- FrEu2Cr2F11 in I4/mmm: r2SCAN+U europium site moment 6.77 Bohr magnetons, chromium site moment -2.45 Bohr magnetons
- K3Cd2OsO6 in C2/m: r²SCAN mean net atomic charge of K from Bader analysis 0.82 e, mean net atomic charge of Cd from Bader analysis 1.23 e, mean net atomic charge of Os from Bader analysis 2.30 e, mean net atomic charge of O from Bader analysis -1.21 e
- NbFe4Ga in F-43m: r²SCAN optical absorption per unit volume of a small spherical particle in water between 400 and 700 nm 12 μm²/μm³, optical absorption per unit volume of a small spherical particle in water between 700 and 1350 nm 3.8 μm²/μm³
- Sr2CaWO6 in P21/c: r²SCAN E(VB) − E(VB−1) 0.00 eV
- Fe2CoPt9 in P4/mmm: r²SCAN closest Fe–Pt contact distance 2.72 angstrom, closest Co–Pt contact distance 2.74 angstrom, dNN(Pt–Pt) 2.74 angstrom
- Rb2Ba2US6 in C2/m: r2SCAN+rVV10 shifted to the HSE06 gap refractive index at 589 nm nearly normal to the ab plane 2.15, n(589 nm) at 7° from the a axis 2.28, nb(589 nm) 2.31
- cubic perovskite lanthanum aluminate: r²SCAN mean Bader basin volume V_Bader of La 16.6 Å^3, mean Bader basin volume V_Bader of Al 3.0 Å^3, mean Bader basin volume V_Bader of O 11.6 Å^3
- BiBrCl2 in Cm: r2SCAN shifted to the HSE06 gap + spin-orbit coupling index of refraction at 589 nm for light polarized 38° from the c-axis 2.29, nb(589 nm) 2.36, n(589 nm) at 17° from the a axis 2.43
- Au4Sb in I4/m: r²SCAN interband contribution to ε2 at 0.5 eV 79, interband contribution to ε2 at 0.75 eV 68, interband contribution to ε2 at 1 eV 60, interband contribution to ε2 at 1.25 eV 49, interband contribution to ε2 at 1.5 eV 37, interband contribution to ε2 at 2 eV 23
- sodium cerate in C2/m: r²SCAN n(Ce 5d) per atom summed over filled states 1.5, DOS-weighted average of E − E_VBM over occupied Ce 5d states -1.92 eV, n(Ce 4f) per atom summed over filled states 0.9, DOS-weighted average of E − E_VBM over occupied Ce 4f states -0.67 eV, n(O 2p) per atom summed over filled states 4.9, DOS-weighted average of E − E_VBM over occupied O 2p states -1.12 eV
- Li3MnZr2Se6 in C2/m: r²SCAN mean net atomic charge of Li from Bader analysis 0.90 e, mean net atomic charge of Mn from Bader analysis 1.17 e, mean net atomic charge of Zr from Bader analysis 1.97 e, mean net atomic charge of Se from Bader analysis -1.30 e
- PbAuO2 in P-1: r²SCAN V/N 17.3 A^3/atom
- LiLaCl4 in I41/a: r2SCAN+rVV10 heat of formation -2.60 eV per atom
- Y4CTe3 in Cmmm: r2SCAN+rVV10 heat of formation -1.32 eV per atom
- LiCeCu2P2 in P-3m1: r²SCAN worst-axis ρ0λ 130 ×10⁻¹⁶ Ω m², spin polarization P of the electric current -10 %
- Sc8C3O3N in R-3m: r²SCAN (remark: metallic, and in good metals electrons carry most of the heat) bulk-to-shear modulus ratio 1.36, longitudinal wave velocity 8.92 km s⁻¹, vt 5.43 km s⁻¹, average sound velocity 6.00 km s⁻¹, T_Debye 766 K, κ_min 2.0 W/m-K
- RaSrTe2 in R-3m: r2SCAN+rVV10 E_hull 16 meV atom⁻¹, atomisation energy per atom 4.16 eV per atom, calculated density 5.65 g/cc, SOC-corrected formation energy -1.995 eV per atom
- CsK2CdCl5 in Immm: r2SCAN+rVV10 mh* along b 0.67 m0, effective mass of holes in the a direction 40 m0
- Cs2KBi in P63/mmc: r2SCAN+rVV10 E_hull 11 meV atom⁻¹, atomisation energy per atom 1.79 eV per atom, calculated density 4.13 g/cc, SOC-corrected formation energy -0.530 eV per atom
- RbCa2Cl5 in Immm: r2SCAN+rVV10 heat of formation -2.69 eV per atom
- CaLaAgIn in F-43m: r²SCAN (remark: metallic, and in good metals electrons carry most of the heat) bulk-to-shear modulus ratio 2.61, longitudinal wave velocity 3.49 km s⁻¹, vt 1.75 km s⁻¹, average sound velocity 1.97 km s⁻¹, T_Debye 192 K, κ_min 0.42 W/m-K
- La2CrPd3As4 in P-4m2: r²SCAN Fermi-level density of states 0.35 per eV per atom
- Ce6TaO12 in R-3: r2SCAN+U n(O 2p) per atom summed over filled states 4.8, normalized first moment of the occupied O 2p projected density of states about EF -4.19 eV
- Y6PTe5 in C2/m: r2SCAN+rVV10 reflectance at 450 nm 19 %, reflectance at 550 nm 19 %, reflectance at 633 nm 29 %, reflectance at 650 nm 32 %
- C8H8Cl2O6 in P21/c: r2SCAN+rVV10 bulk-to-shear modulus ratio 1.72, longitudinal wave velocity 4.22 km s⁻¹, vt 2.42 km s⁻¹, average sound velocity 2.69 km s⁻¹, T_Debye 368 K, κ_min 1.1 W/m-K
- FeIn2TeSe3 in P1: r2SCAN+rVV10 electron density-of-states effective mass 2.3 m0, electron effective density of states (Nc) at 300 K 8.7e+19 cm⁻³, energy of the next same-spin conduction band above the lowest conduction band 0.38 eV, effective mass (holes) 4.1 m0, valence band DOS mass 5.6 m0, Nv at 300 K 3.3e+20 cm⁻³
- CuSb in P63/mmc: r²SCAN reflectance at 450 nm 71 %, reflectance at 550 nm 78 %, reflectance at 633 nm 82 %, reflectance at 650 nm 82 %
- AuSn5Te4 in I4/mmm: r2SCAN+rVV10 DOS(EF) (with SOC) 0.29 per eV per atom
- dinickel boride in C2/m: r²SCAN n(Ni 3d) per atom summed over filled states 8.8, normalized first moment of the occupied Ni 3d projected density of states about EF -2.34 eV, n(B 2p) per atom summed over filled states 2.8, normalized first moment of the occupied B 2p projected density of states about EF -5.30 eV
- C3H8NO6PZn in P21/c: r2SCAN+rVV10 electron effective mass me* along the b direction 0.66 m0, effective electron mass in the c direction 0.70 m0, effective electron mass along a* 5.1 m0
- C20H22B2N2O14 in P-1: r2SCAN+rVV10 N quadrupolar coupling constant CQ (absolute value) 1.10 MHz, highest NQR transition frequency for N 1.05 MHz
- Pd3Au2In2 in R-3m: r²SCAN DOS(EF) (with SOC) 0.32 per eV per atom